Calculated properties

## Al2O3 glass, reaction Al-O + H2S → Al-SH + H-O of one molecule with one Al-O bond, attack on the Al of one AlO5 unit, at a 1.88 Å bond selected for a low-lying TS and product, leaving O shared by 3 Al at 94° and 131° to that bond
r2SCAN on r2SCAN+rVV10 geometries results
remark: not checked against measurements; a learned potential made the glass; other bonds change too; the search is unsure in glasses with a metal
energy of the pre-reaction complex relative to the gas-phase molecule and the bare glass: 0.90 eV

## SiO2 glass, reaction Si-O + H2O → Si-OH + H-O of one molecule with one Si-O bond, for cleavage of one 1.61 Å bond selected for a low transition-state energy, where the attacked Si has 4 O neighbors and the departing O has 2 Si neighbors, with an Si–O–Si angle of 132°
r2SCAN on r2SCAN+rVV10 geometries results
remark: not checked against measurements; a learned potential made the glass
energy of the pre-reaction complex relative to the gas-phase molecule and the bare glass: -0.24 eV

## OSG (SiCOH) with a Si-CH2-Si to Si-O-Si ratio of 1:3 (Si32C16O48H32 cell), reaction Si-C + HF → Si-F + H-C of one molecule with one Si-C bond, at one 1.86 Å Si–C linkage selected for a low-energy saddle point, target Si bonded to 2 O and 2 C, leaving C to 2 H and 2 Si, with Si–C–X angles of 105°, 106° and 126°
r2SCAN+rVV10 results
remark: not checked against measurements; the glass is a bond-switching model
energy of the pre-reaction complex relative to the gas-phase molecule and the bare glass: -0.47 eV

## porous methylated silica glass (SiCOH) containing two CH3 groups per three Si (modeled by Si27C18O45H54), reaction Si-O + HCl → Si-Cl + H-O of one molecule with one Si-O bond, single typical site: bond length 1.61 Å, Si under attack with 4 O neighbors, departing O with 2 Si neighbors and a bond angle of 149°
PBE0-D3(BJ) on r2SCAN+rVV10 geometries results
remark: not checked against measurements; the glass is a bond-switching model
energy of the pre-reaction complex relative to the gas-phase molecule and the bare glass: -0.42 eV

## a-SiCN:H with 39 at.% H (modeled as Si36N22C28H54), reaction Si-CH3 + H2S → Si-SH + CH4 of one molecule with one Si-CH3 bond, one site picked for a low-lying product, d(Si–C) = 1.87 Å, attacked Si bound to 2 N + 2 C, leaving C to 3 H + 1 Si, ∠Si–C–X = 109°, 110°, 114°
r2SCAN+rVV10 results
remark: not checked against measurements; the glass is a bond-switching model
energy of the pre-reaction complex relative to the gas-phase molecule and the bare glass: -0.24 eV

## Si44N62H26 model of a-SiN:H with 20% hydrogen content, reaction Si-H + CH3OH → Si-OCH3 + H2 of one molecule with one Si-H bond, for one representative 1.47 Å bond, attacked Si with Si–H 1.47 Å and Si–N 1.70, 1.73 and 1.78 Å, leaving H bonded to 1 Si
r2SCAN on r2SCAN+rVV10 geometries results
remark: not checked against measurements; the glass is a bond-switching model
energy of the pre-reaction complex relative to the gas-phase molecule and the bare glass: 0.89 eV

## amorphous Si2N2O, reaction Si-O + HBr → Si-Br + H-O of one molecule with one Si-O bond, at one 1.63 Å bond picked as typical, with the attacked Si bonded to 2 O and 2 N, and the leaving O to 2 Si at an angle of 135° to the bond
r2SCAN on r2SCAN+rVV10 geometries results
remark: not checked against measurements; a learned potential made the glass
energy of the pre-reaction complex relative to the gas-phase molecule and the bare glass: 3.72 eV

## organosilicate glass (SiCOH) with one methyl group to each Si (modelled as Si22C22O33H66), reaction Si-O + NH3 → Si-NH2 + H-O of one molecule with one Si-O bond, at one 1.65 Å bond picked for a low transition state and for a low product, with the attacked Si bonded to 3 O and 1 C, and the leaving O to 2 Si at an angle of 128° to the bond
rev-vdW-DF2 on r2SCAN+rVV10 geometries results
remark: not checked against measurements; the glass is a bond-switching model
energy of the pre-reaction complex relative to the gas-phase molecule and the bare glass: -0.18 eV

## amorphous ZrSiO4, reaction Zr-O + H2O → Zr-OH + H-O of one molecule with one Zr-O bond, at one 2.12 Å bond picked as typical, with the attacked Zr bonded to 7 O, and the leaving O to 3 Zr at angles of 109° and 132° to the bond
rev-vdW-DF2 on r2SCAN+rVV10 geometries results
remark: not checked against measurements; a learned potential made the glass; other bonds change too; the search is unsure in glasses with a metal; includes a lasting rearrangement of the glass
energy of the pre-reaction complex relative to the gas-phase molecule and the bare glass: -1.13 eV

## amorphous SiBCN (hydrogen content 8 at.%, cell composition Si28B24N54C8H10), reaction B-C + NH3 → B-NH2 + H-C of one molecule with one B-C bond, r(B–C) = 1.72 Å, one bond selected for low ETS, attacked B CN = 1 (N) + 2 (C), leaving C CN = 4 (B), θ(B–C–B) = 87°/109°/119° to this bond
PBE0-D3(BJ) on r2SCAN+rVV10 geometries results
remark: not checked against measurements; the glass is a bond-switching model; this glass's gap and easiest reactions may be those of defects
energy of the pre-reaction complex relative to the gas-phase molecule and the bare glass: -1.49 eV

## MgSiO3 glass, reaction Si-O + HF → Si-F + H-O of one molecule with one Si-O bond, one representative site: d(Si–O) = 1.61 Å, attacked Si neighbors 4 O, leaving O neighbors 2 Si + 1 Mg, ∠Si–O–X = 126°, 130° from this bond
PBE0-D3(BJ) on r2SCAN+rVV10 geometries results
remark: not checked against measurements; a learned potential made the glass; other bonds change too; the search is unsure in glasses with a metal
energy of the pre-reaction complex relative to the gas-phase molecule and the bare glass: -0.10 eV

## amorphous Si40C44H60 (SiC:H, [H] = 42 at.%), reaction Si-C + H2 → Si-H + H-C of one molecule with one Si-C bond, single typical site, bond length 1.89 Å, first shell of target Si: 4 C, of leaving C: 2 H and 2 Si, angles to the bond at C: 105°, 107°, 115°
PBE0-D3(BJ) on r2SCAN+rVV10 geometries results
remark: not checked against measurements; the glass is a bond-switching model
energy of the pre-reaction complex relative to the gas-phase molecule and the bare glass: -0.08 eV